DFT results

## Bi2TaSbO8 (space group Cmmm)
MACE-MPA-0 (machine-learned potential) results
average volume per atom: 14.7 Å3/atom